At the Boltzmann equation in the hybrid HSE06 level, BaSnS2 (space group P2_1/c) shows a wave-like tunneling fraction of κ_L at 300 K from the Boltzmann transport equation with HSE06 of 8.51 %, an anisotropy factor κ_lat(max)/κ_lat(min) at T = 300 K from the BTE with the HSE06 hybrid functional of 2.50, a smallest eigenvalue of κ_lat (HSE06, phonon BTE, T = 300 K) of 0.72 W/(m·K), a phonon ⟨Γ/ω⟩ at 300 K (HSE06, BTE) of 2.70 %, an average lattice thermal conductivity at 300 K from the Boltzmann transport equation (HSE06) of 1.24 W/(m·K) and a HSE06 mean lattice thermal conductivity κ_lat at 300 K including boundary scattering in 20 nm grains of 0.720 W/(m·K).